* EtOH adsorbed on bare Si(100), with buckled dimers (p(2×2)), associative (non-dissociative) adsorption at 0.85 nm⁻²: HSE06-D3//r²SCAN+rVV10 (remark: the same calculation in r2SCAN+rVV10 missed its lab check) adsorption energy, negative when adsorption is favourable -1.29 eV
* scission of surface-bound CHCHCCHC into surface-bound CHCCHC and CH on Co(0001): harmonic transition-state theory on RPBE//rev-vdW-DF2 base-10 logarithm of the forward reaction rate constant in s⁻¹ at 200 °C 0.9, base-10 logarithm of the forward reaction rate constant in s⁻¹ at 300 °C 3.1, base-10 logarithm of the forward reaction rate constant in s⁻¹ at 400 °C 4.7, base-10 logarithm of the per-site reverse rate constant in s⁻¹ at 300 °C and unit coverages 3.7
* aqueous [RuF2(OH)3(H2O)]²⁻, octahedral, doublet: B3LYP-D4/C-PCM with no outer waters shortest Ru–F bond distance 2.058 Å, longest Ru–F bond length 2.065 Å, smallest Ru–O bond length to a hydroxido ligand 1.996 Å, length of the longest ruthenium–hydroxide bond 2.058 Å, Ru–OH₂ distance 2.206 Å
* bare rutile-phase GeO₂(110) slab, etch step *Ge + *OH + HF(g) → *Ge-F + H2O(g) (HF turning OH into H2O; once the site has reacted with 1 HF), surface unit cell of 1.07 nm²: ωB97M-V//r²SCAN+rVV10 (remark: not checked against measurements; sensitive to the slab's thickness) intrinsic barrier from the adsorbed state 0.18 eV, transition state energy with respect to the separated reactants -0.42 eV, reverse activation energy from the adsorbed products 0.17 eV
* Cu at the coincidence interface of Rh(111) with bcc Ta(110), most stable site, one solute atom per 0.75 nm², matched at 6:5 surface cells, rotated by 19.5°, Ta strained by -0.4% and -2.4%: r2SCAN meta-GGA (remark: an idealized interface, with no sites tried inside the Ta) shortest Cu-Rh distance from the solute 2.63 Å, Bader charge on the Cu solute atom 0.22 e, Voronoi atomic volume of segregated Cu 13.8 Å3
* ScSi(111) (Cmcm), outer planes as cut: Sc/Si/Si/Sc at depths of 0.0/0.1/1.9/2.0 Å, axes: 4.0 × 9.9 × 3.7 Å: r²SCAN+rVV10//rev-vdW-DF2 (remark: not checked against measurements) workfunction 3.5 eV
* NH2 adsorbed on Ru(0001) precovered with 1.9 chd per nm², 1.59 nm² cell, chd: 1,3-cyclohexadiene: rev-vdW-DF2 (remark: this method missed its lab check on clean surfaces) energy of formation from NH₃(g) and H₂(g) -0.64 eV
* formation of the OH⁻ fragment ion from gas-phase WF₄(OH)⁻ by neutral loss of WF₄: ωB97M-V//ωB97X-D3(BJ) (remark: not checked against measurements; a ground state's spin is unsure) ΔE of dissociation at 0 K 4.13 eV
* tellurium-doped ZrO₂ in the polar Pca2_1 phase, Te on 12.5% of cation sites, stress-free, Zr₂₈Te₄O₆₄ SQS supercell, one configuration: HSE06 hybrid DFT (remark: not checked against measurements) average ion-clamped dielectric constant ε∞ 4.89
* H₂O₂/wurtzite ZnO(10-10) adsorption system, fluorinated surface with 11.9 fluorine atoms/nm², associative (non-dissociative) adsorption at 0.75 nm⁻²: r²SCAN+rVV10 in VASP (remark: not checked against measurements; the surface is metastable, as it has a lower form) adsorption energy, negative when adsorption is favourable -1.19 eV
* t-ZrO₂:Ga (P42/nmc) with 6.25% Ga on the cation sublattice and 1.56% charge-compensating V_O on the O sublattice, epitaxially strained to the (001) plane of the polar phase at +1% biaxial strain, in its own lowest-energy orientation, single Zr₃₀Ga₂O₆₃ SQS: r2SCAN meta-GGA (remark: the same calculation in r2SCAN+rVV10 missed its lab check; the tetragonal cell is distorted, and is tetragonal only on average; functionals disagree widely) average low-frequency dielectric constant at constant strain 18.4, clamped out-of-plane static dielectric constant with the c axis lying in the film plane 20.5, smallest principal component of the clamped static dielectric tensor 14.8, intermediate principal value of the clamped static dielectric tensor 19.4, maximum principal value of the clamped static dielectric tensor (constant strain) 21.0
* B + As system (two neutral atoms in free space), most stable electronic state found, E = 0 for the dissociated atoms: scalar-relativistic ωB97M-V (remark: not checked against measurements) pair potential V(r) at r = 0.8 Å 73.87 eV, pair potential V(r) at r = 0.9 Å 46.85 eV, pair potential V(r) at r = 1 Å 29.40 eV, pair potential V(r) at r = 1.1 Å 17.64 eV, pair potential V(r) at r = 1.2 Å 9.697 eV, pair potential V(r) at r = 1.3 Å 4.485 eV
* gas-phase reaction GeH3I → GeH2 + HI: ωB97M-V//PBE0-D3(BJ) (remark: not checked against measurements; the saddle lies below the separated products) ΔH^‡(298 K), single step 199.9 kJ mol⁻¹, Gibbs activation energy of the one-step reaction at 298 K and 1 bar 191 kJ mol⁻¹, Gibbs activation energy of the one-step reaction at 500 K and 1 bar 186 kJ mol⁻¹, Gibbs activation energy of the one-step reaction at 700 K and 1 bar 180 kJ mol⁻¹
* amine-functionalized monoclinic HfO₂(001) bearing 3.8 bridging NH₂ and 3.8 bridging OH groups per square nanometer, surface Hf atom (bonded to 6 O, and to O of the adsorbate; 1.6 Å below the adsorbate-free surface's top heavy atom) beside intact adsorbed acetic acid, adsorbed at a surface density of 0.95 × 10¹⁴ per cm²: r²SCAN ΔSCF on r²SCAN+rVV10 geometries (remark: its lab check passed, but had no case like this; the surface is metastable, as it has a lower form; its calibration, in a metal, may not carry over; at best metastable, as a reacted form is lower; a bond of the surface opens; less sure for a transition metal in a compound) Hf 4f7/2 core ionization energy (relative to the vacuum level of the surface with no adsorbate, calibrated using one experimental peak) 20.97 eV
* gaseous SFBr, name: bromofluorosulfur: binary-encounter-Bethe (BEB) theory on Hartree-Fock orbitals with an ωB97M-V threshold (remark: not checked against measurements) σ_ion (total, electron impact, 10 eV) 0.0564 Å², σ_ion (total, electron impact, 12 eV) 0.390 Å², σ_ion (total, electron impact, 15 eV) 1.30 Å², σ_ion (total, electron impact, 20 eV) 2.96 Å², σ_ion (total, electron impact, 30 eV) 5.36 Å², σ_ion (total, electron impact, 50 eV) 7.35 Å²
* 4H-SiC, P at the C position next to a C vacancy, 4H polytype, charge +2, spin 1/2, on the quasi-cubic site of C and the quasi-cubic site of C, about C1 symmetry, nucleus: Si with 2 C at 1.87 Å, 1 P at 2.21 Å and 1 Si at 2.63 Å, 3.23 Å from the atom with the most spin: DD-PBE0 on HSE06 geometries (remark: the isotropic part lacks core polarization) isotropic part of the ²⁹Si hyperfine tensor -158 MHz, axial component b of the ²⁹Si hyperfine tensor (A∥ = a + 2b) -14.6 MHz